Calculated properties

amorphous SiO2 with 1.4 free OH per nm², etch step (*O)3Si(OH) + HCl(g) → (*O)2SiCl(OH) + *OH (HCl breaking the Si-O back bond), at the Si that starts bonded to O at 1.62, O at 1.64, O at 1.64 and O at 1.66 Å, whose 1.66 Å bond breaks, 1.45 nm² cell by HSE06-D3(BJ)//r2SCAN+rVV10 with a ωB97M-V cluster correction (remark: not checked against measurements; one patch of a glass that a learned potential made; one site of one small amorphous model; other bonds change too; the surface is metastable, as it has a lower form) → reaction energy (from the separated reactants to the product) -1.46 eV
the reaction AlCpI* → Al(Cp)* + I* on Al-terminated Al3Ta(110) by rev-vdW-DF2 (remark: this method puts whole depositions too far uphill) → reaction energy (each species adsorbed separately) 0.20 eV
freestanding (001)-oriented Hf0.5Zr0.5O2 thin film 6 cation layers thick, cut from the ferroelectric orthorhombic Pca2_1 phase, c-axis bulk polarization, alternating hafnium and zirconium planes, uncovered surfaces, face polarity assigned as cut by r2SCAN+rVV10 (remark: not checked against measurements; the film left that phase as it relaxed, and what it became depends on the search) → mean bond length of O bound to 2 cations (at the polarization's positive face) 2.02 Å, mean Bader charge of O bound to 2 cations (at the polarization's positive face) -1.27 e, mean bond length of O bound to 3 cations (at the polarization's positive face) 2.09 Å, mean Bader charge of O bound to 3 cations (at the polarization's positive face) -1.32 e
amorphous form of InGaZnO4, O atom (bonded to 3 In and 1 Ga at 1.95 to 2.34 Å), non-defective cell, melt-quench realization 4 by LAK on r2SCAN geometries (remark: such values missed their lab check; a learned potential made the glass) → quadrupole coupling C_Q of ¹⁷O 1.76 MHz
bare Mo(110) surface, reaction [C6H17N2Si]* + MoO2(acac)2 → acac* + [C6H17N2Si]MoO2(acac)* (MoO2(acac)2 = bis(acetylacetonato)dioxomolybdenum) at a full inhibitor layer of bis(dimethylamino)dimethylsilane (bound by SiMe2(NMe2)2 → SiC6H17N2* + ½ H2; 2.0 per nm²), 1.54 nm² of surface per supercell by optB88-vdW//r2SCAN+rVV10 (remark: not checked against measurements; from a constrained structure, not a true saddle) → transition-state energy (relative to the separated reactants) 2.60 eV
the aqueous cleavage of the Ti-N bond of Ti(NH2)3-NHTi(NH2)3 (a cluster model of a nitrogen-rich nitride of Ti) by H2O2 (keeping its O-O bond), 3 further explicit waters, etchant at 1 mol/L, a path on which the metal first binds the new group by LC-ωPBE-D3(BJ)/SMD//B3LYP-D4 (remark: this method missed its lab check; includes the metal's uptake of water; the metal may hold too few waters; forms with a further bridge, which can be much lower, were left out) → Gibbs energy of the reactant complex relative to the separated reactants (25 °C) -378.2 kJ/mol, Gibbs energy of the first intermediate relative to the separated reactants (with the bond whole and a new group other than water on the metal, 25 °C) -400.8 kJ/mol, Gibbs energy of the second transition state relative to the separated reactants (H transfer, 25 °C) -400.9 kJ/mol, Gibbs energy of the second intermediate relative to the separated reactants (with the bond whole and a new group other than water on the metal, 25 °C) -436.1 kJ/mol, Gibbs energy of the third transition state relative to the separated reactants (Ti-N breaks, 25 °C) -390.3 kJ/mol, Gibbs energy of the product complex relative to the separated reactants (25 °C) -494.3 kJ/mol
Al(CH3)Cl2 adsorbed on the Al/Rh termination of RhAl(110) by RPBE//rev-vdW-DF2 (remark: the same calculation in rev-vdW-DF2 missed its lab check; some starts fell apart, so it may be short-lived) → adsorption energy (negative if bound) -0.76 eV, formation energy (against Al(s), CH4(g), HCl(g) and H2(g)) -2.18 eV
gas-phase reaction Hf(NMe2)3(OiPr) → Hf(NMe2)3(OH) + propene by transition-state theory on r2SCAN-D4//PBE0-D3(BJ) (remark: not checked against measurements) → log10 of the high-pressure rate constant in s⁻¹ (200 °C) -14.2, log10 of the high-pressure rate constant in s⁻¹ (300 °C) -9.3, log10 of the high-pressure rate constant in s⁻¹ (400 °C) -5.9
Ge-doped orthorhombic Pbcn Hf0.5Zr0.5O2 with 18.8% of cation sites doped, relaxed lattice parameters and positions (zero stress), one Hf13Zr13Ge6O64 SQS, no configurational averaging by r2SCAN+rVV10 → volume per cation site 33.53 Å³
interstitial oxygen in amorphous Ga2O3, mean over sites, Fermi level at the conduction band minimum, against ½O2 by hybrid DFT (HSE06) (remark: a learned potential made the glass; not checked against measurements, and a related check on crystals missed) → formation energy (charge 0) 1.08 eV, formation energy (charge -2) -2.21 eV
CuAl2 [I4/mcm], antisite disorder, long-range order parameter -0.01, where 1 is ordered and 0 random by LDA on PBEsol geometries (remark: the lattice partly rebuilt itself on relaxing; a cell changed shape, which a film might not allow) → density of states at the Fermi level 0.33 states/(eV atom), energy above the perfect crystal 0.136 eV/atom
4-atom Al cluster on Ru(0001), with a full layer of H in fcc hollows, adsorption only, no surface reaction by RPBE (remark: the same calculation in r2SCAN+rVV10 missed its lab check; a larger cell may hold a lower, longer shape; rests on an intact structure that is metastable against reacting with the surface) → energy of the heaped or upright form less the flat-lying form 0.16 eV